{"compound": "O vacancy in amorphous In–Ga–Zn–O with a cation ratio In:Ga:Zn of 1:4:1", "system": "realization no. 6 of the 174-atom cell", "method": "HISS + transition-state theory with r²SCAN prefactors", "remark": "a learned potential made the glass; not checked against measurements; the highest saddle's energy is only estimated", "activation energy of the defect's diffusivity (charge +2, 100 to 400 °C) [eV]": 2.07, "log10 of the diffusivity's Arrhenius prefactor in cm²/s (charge +2, 100 to 400 °C)": -1.5}